Calculations on a Ga atom (bonded to 4 O; 3.87 Å from the defect) at an O vacancy (charge 0; the missing O was bonded to 1 Ga and 2 Zn; nearest metals Ga at 1.5 Å, Zn at 1.7 Å, Zn at 2.8 Å, In at 3.1 Å and Ga at 3.6 Å) in low-density a-InGaZnO4 model with ρ = 4.75 g·cm⁻³ with DFT-r2SCAN (remark: not checked against measurements; a learned potential made the glass; with the core hole its sign may differ) yield an initial-state Ga 1s binding-energy shift (relative to its element's mean in the defect-free film) of -0.54 eV and an initial-state Ga 1s binding-energy shift (relative to the same atom without the defect) of 0.00 eV.